At the HSE level, W at the Si position in zircon-type HfSiO4 (atoms exchanged with reservoirs of the pure elements) (remark: a hybrid suits this metal reservoir poorly; not checked against measurements) shows a defect formation enthalpy with the Fermi energy at midgap of 5.71 eV, a stable charge state q at midgap EF of 1 e, a formation energy in the +2 charge state with the Fermi level at the valence band maximum of -1.33 eV, a formation energy in the +1 charge state with the Fermi level at the valence band maximum of 2.09 eV, a formation energy in the 0 charge state with the Fermi level at the valence band maximum of 6.50 eV and a formation energy in the -1 charge state with the Fermi level at the valence band maximum of 12.05 eV.
According to RPBE on r2SCAN geometries, one impact of a neutral 25 eV Xe atom on Si(100)-(2×1) surface with all dimers doubly occupied by Br (one per dimer atom) (incident along the surface normal, aim point 0.1 Å from the topmost Si, trajectory 0.77 Å from Br (2.1 Å above the top) and 0.10 Å from a top Si, T = 0 K, at peak force on the projectile) (remark: not checked against measurements; one trajectory, not a mean) has a potential energy change ΔE_pot from the resting slab and far-off projectile of 10.04 eV.
At the BEEF-vdW + harmonic transition-state theory on rescaled rev-vdW-DF2 geometries and vibrations level, inward H diffusion at Rh(100) (inward hop of the weakest-bound H (15.5 nm⁻², 9/cell) from the most stable site at depth ≤2.15 Å to the most stable site at depth 2.15–4.3 Å, other adatoms remaining on the surface, no tunneling) (remark: not checked against measurements) shows a log10 of the rate coefficient in 1/s at 200 °C of 8.2, a log10 of the rate coefficient in 1/s at 300 °C of 9.0 and a log10 of the rate coefficient in 1/s at 400 °C of 9.5.
At the RPBE ΔSCF on r2SCAN+rVV10 geometries level, an N atom (in C6H18N3Si; bonded to 2 C and Si) of reacted SiH(NMe2)3 (split into C6H18N3Si (on Pd) and H (on Pd)) on clean Pd(111) (0.95 nm⁻² coverage) (remark: not checked against measurements; other products may be lower) shows a ΔBE(N 1s) vs. N bonded to 2 C and Si in SiH(NMe2)3(g) (adsorbate-free surface work function added) of -0.35 eV.
At the r2SCAN+rVV10 level, the Ir(111) surface carrying 11.8 adsorbed oxygen atoms per nm², with no termination before adsorption (0.76 nm² supercell) (remark: a rebuilt layer, which a real surface needn't reach) shows a mean QTAIM (Bader) atomic charge of added O bonded to 3 Ir of -0.80 e and a r(O-Ir), average bond length for added O atoms bonded to 3 Ir of 2.023 Å.
According to r²SCAN, Ru solute in IrSi (No. 62) (chemical-potential range limited by precipitation of the pure elements or by vacancies forming spontaneously, without other compounds as competing phases) (remark: this method missed its lab check; this route is in doubt) has an equilibrium activation energy for diffusion by the Ir vacancy mechanism, relative to its most stable site (Ir-rich limit) of 4.71 eV and a Q (V_Ir mechanism, equilibrium, Si-rich, from the most stable site) of 3.24 eV.
According to a mean-field microkinetic model on rev-vdW-DF2 (worse than guessing on published processes), thermal ALD, film: CoSi2, starting surface: CoSi2(111), Si-terminated, pulse sequence: Co(CH2CHCH2)(CO)3, SiH4 (doses: 10 Pa for 2 s then 100 Pa for 10 s, with 5 s purges) (remark: this model missed its lab check; growth from the precursor alone may be false; the model has no sink for the precursor's carbon, so any that stays limits growth; unlimited, CVD-like growth from an endless supply of gas, with solid C favoured; the amount may depend on the film's assumed reach) has a net Co deposition per ALD cycle at 400 °C of 26 atoms/nm² and a net Si deposition per ALD cycle at 400 °C of 53 atoms/nm².
At the ωB97M-V//ωB97X-D3(BJ) level, gaseous Mo(NCMe)2 (name: bis(acetonitrile)molybdenum) (remark: the singlet is spin-contaminated, so the true gap is probably about twice this) shows a triplet-to-singlet electronic energy change of 0.33 eV.
At the LAK on r2SCAN geometries level, an H atom (neighbours Zn at 1.57 Å (which has 2 O), In at 2.08 Å (4 O); nearest O at 2.75 and 2.81 Å) at an O vacancy with one H 3.8 Å away (charge 0; as H on metal; the missing O was bonded to 1 In and 2 Zn; the metals nearest to the vacant site are Zn at 1.8 Å, In at 1.9 Å, Zn at 2.1 Å, Zn at 2.5 Å and Zn at 3.2 Å) in low-density non-crystalline InGaZnO4 (mass density 5.24 g/cm³) (remark: not checked against measurements; a learned potential made the glass; this form is never the stable one in HSE06) shows an isotropic hyperfine coupling a_iso(¹H) of 4.1 MHz, a weakest principal hyperfine coupling to the hydrogen-1 nucleus of 3.3 MHz, a ¹H A-tensor principal value (middle by absolute value) of 3.6 MHz and a ¹H hyperfine coupling tensor principal component (largest in magnitude) of 5.4 MHz.
At the PBEsol on HSE06 geometries level, N on the O site paired with Al at the Si position in sinoite (Si2N2O) (charge 0, spin 1, about C1 symmetry, nucleus: Al with 4 N at 1.78 to 1.88 Å, part of the defect, 1.88 Å from the atom with the most spin) (remark: the isotropic part lacks core polarization) shows a ²⁷Al Fermi contact coupling A_iso of -17.8 MHz and a ²⁷Al anisotropic hyperfine constant b (A∥ = a + 2b) of 0.95 MHz.
According to r2SCAN on HSE06 geometries, Ti at the Si position paired with F at the C position in 4H-SiC (4H polytype, charge 0, spin 1/2, on the hexagonal site of Si and the quasi-cubic site of C, about Cs symmetry, nucleus: Si with 3 C at 1.86 to 1.93 Å, 2.88 Å from the atom with the most spin, mean of 2 alike) has a ∫(ρ↑ − ρ↓) dV over the atom's Voronoi cell of 0.105 electrons.
At the HSE level, Fe at the Dy position in cubic Dy2O3 (8a site, CN = 6 (O), d_avg = 2.28 Å) shows a nearest-neighbour distance dNN of Fe (neighbour: O), charge 0 of 2.11 Å, a distance of the Fe atom from the lattice site, charge 0 of 0.00 Å, a nearest-neighbour distance dNN of Fe (neighbour: O), charge -1 of 2.23 Å and a distance of the Fe atom from the lattice site, charge -1 of 0.02 Å.
At the rev-vdW-DF2 level, an ordered monolayer of the alkyne C12H5F17 (R-C≡CH → RCC* + ½ H2, R = 1H,1H,2H,2H-perfluorodecyl) on clean Al(111) (molecules packed at 2.9 per nm², 1 to a cell) (remark: this kind of calculation missed its lab check; such tilts were far too large) shows a cant angle of the chains from the surface normal of 46 °.
At the HSE06 on r2SCAN+rVV10 geometries level, layered hexagonal (held flat) Al0.75Sc0.25N with As on 8.33% of the anion sites (stress-free, one quasi-random Al36Sc12N44As4 cell) (remark: not checked against measurements) shows a relative energy (wurtzite phase = 0) of 233.9 meV per formula unit.
At the optB88-vdW on rev-vdW-DF2 geometries level, an ordered monolayer of the carboxylic acid C7H5F9O2 (R-COOH → RCOO* + H*, R = 1H,1H,2H,2H-perfluorohexyl, H* on a surface anion) on bare monoclinic ZrO2(-111) substrate (remark: not checked against measurements; a small difference, which magnifies errors) shows a differential reaction energy per molecule from 2.25 to 3.38 molecules/nm² (negative = favorable) of -2.4 eV.
According to HSE, an interstitial Li atom paired with N at the O position in α-quartz SiO2 (No. 154) (charge +1, spin 1/2, about C1 symmetry, nucleus: O with 2 Si at 1.60 to 1.62 Å, 2.67 Å from the atom with the most spin) has a ¹⁷O isotropic hyperfine coupling constant of -2.63 MHz, a uniaxial hyperfine constant b of the oxygen-17 nucleus (A∥ = a + 2b) of -5.14 MHz, a ¹⁷O quadrupole coupling constant of -5.33 MHz, an asymmetry parameter η of 0.20, a ∫(ρ↑ − ρ↓) dV over the atom's Voronoi cell of 0.026 electrons and a s contribution to the site's PAW-sphere spin magnetisation of 0.001 electrons.
According to r2SCAN on HSE06 geometries, N on the B site paired with N on the B site in h-BN (No. 194) (at the measured lattice, charge -1, spin 1/2, about C1 symmetry, nucleus: N with 2 N at 1.42 Å, part of the defect and with the most spin) (remark: a lower, rearranged state exists) has a ¹⁴N quadrupole coupling constant e²qQ/h of 5.03 MHz and a ∫(ρ↑ − ρ↓) dV over the atom's Voronoi cell of 0.546 electrons.
According to LC-ωPBE-D3(BJ)/SMD//B3LYP-D4 with no outer waters, the aqueous conversion of [CeF3(OH)(H2O)3] (pentagonal bipyramidal, singlet) to [CeF3(OH)(H2O)] (trigonal bipyramidal, singlet) (atom balance closed with H2O(liq)) (remark: not checked against measurements) has a standard-state Gibbs free energy change (25 °C) of -5.1 kJ mol⁻¹.
At the r2SCAN on HSE06 geometries level, Ge on Y's site next to interstitial O in cubic Y2O3 (Ia-3) (charge +2, spin 1/2, on the Y site with 6 O at a mean 2.28 Å, about C1 symmetry, nucleus: Ge with 5 O at 1.80 to 1.97 Å, part of the defect, 3.09 Å from the atom with the most spin) shows a CQ(⁷³Ge) of -29.6 MHz and a ∫(ρ↑ − ρ↓) dV over the atom's Voronoi cell of -0.004 electrons.
According to r2SCAN+rVV10, a shorted capacitor of polar (Pca21) ZrO2 (001) between Mo(110) electrodes (8 cation planes thick, bcc Mo strained to fit the film, abrupt single-domain model, polarization counted from cubic fluorite, with 1/2 O removed and 1/2 F added for each outermost cation at its top interface, polarized away from the top interface) (remark: not checked against measurements) has a P⊥ (E = 0, mid-film structure, vs. cubic fluorite) of 53.7 μC/cm², a D at the film center of 53.8 μC/cm², an out-of-plane strain εzz in the middle of the film (vs. bulk at the same in-plane lattice constants) of -0.1 % and an average out-of-plane polar displacement of cations relative to anions in the bulk of 0.29 Å.
According to binary-encounter-Bethe (BEB) theory on G0W0 levels//ωB97X-D3(BJ), gaseous BMe2(NHMe) (name: dimethyl(methylamino)borane) (remark: this method missed its lab check) has a maximum total ionisation cross section by electron impact of 14.1 Å².
According to r2SCAN+rVV10, MoCl5 on amorphous HfO2 (6.7 F per nm²) (molecular adsorption, coverage 0.84 nm⁻²) (remark: partly dissociated, with a bond stretched by over 18%; one small patch, and a learned potential made the glass; the surface is metastable, as it has a lower form; a bond of the surface opens) has a Bader charge on the adsorbate (net, positive for electron loss) of -0.52 e, an adsorption-induced vacuum level shift of 0.78 eV and a size of the Hirshfeld-partitioned spin moment on the adsorbed species of 1.05 Bohr magnetons.
At the LDA on PBEsol geometries level, amorphous-phase Ru30Al45N25 (rapidly cooled from the liquid state) (remark: its elements have begun to separate, so it may depend on the cell's size; not fully relaxed; a learned potential made the glass) shows an electronic DOS N(εF) per atom of 0.42 states/(eV atom).
At the optB86b-vdW level, a bilayer of α-In2Se3-type Al2Te3 (fourfold side up) on α-In2Se3-type Al2Te3 (fourfold side down) in AbBcA BcAaB stacking (sites lettered from the bottom, anions in capitals) (remark: not checked against measurements) shows an Ev vs. top-surface vacuum level of -4.365 eV and an EC − E_vac,top of -3.590 eV.